Calculated properties

At the r2SCANh level, ZrSn24Ge7O40 [P1] shows a net spin moment of 0.0 μB/atom.

According to r2SCAN, AcAu4Zn6 [P-6m2] has a net spin moment of 0.0 μB/atom.

According to r2SCAN+rVV10, PaZr2 [P-6m2] has a net spin moment of 0.3 μB/atom.

According to r2SCAN+rVV10, Hg8Zn3FeTe12 [P1] has a net spin moment of 0.0 μB/atom.

According to r2SCAN, Zr2ZnIn3 [I4_1md] has a net spin moment of 0.0 μB/atom.

According to r2SCAN+rVV10, ZnGaSnBi3 [Imm2] has a net spin moment of 0.0 μB/atom.

At the r2SCAN+rVV10 level, MgCl2·2H2O [C2/m] shows a net spin moment of 0.0 μB/atom.

According to r2SCANh, Ag8CuAs7Se16 [P-1] has a net spin moment of 0.0 μB/atom.

At the r2SCAN+rVV10 level, MnHfBr6 [R3] shows a net spin moment of 0.0 μB/atom.

At the r2SCANh level, BiScO4 [P2/c] shows a net spin moment of 0.0 μB/atom.

According to r2SCAN, Na2PbNiO4 [P2/m] has a net spin moment of 0.0 μB/atom.

At the r2SCAN level, Ti15ReN8 [Imm2] shows a net spin moment of 0.0 μB/atom.

At the r2SCAN+rVV10 level, CaGe2O5 [Cmce] shows a net spin moment of 0.0 μB/atom.

According to r2SCAN+U, CuNiMnO4 [Imma] (remark: the magnetic order is undecided) has a net spin moment of 0.0 μB/atom.

At the r2SCAN level, Sc3Se [P-6m2] shows a net spin moment of 0.4 μB/atom.

At the r2SCAN+U level, Ca8CoMn8Si7O32 [Cm] (remark: the magnetic order is undecided) shows a net spin moment of 0.3 μB/atom.